Formula; Space group; Method; Enthalpy of formation [eV/atom]
cubic Ge64O; P-43m; r2SCAN; 0.0
rhombohedral Sr4IrO6; R-3c; r2SCAN; -2.5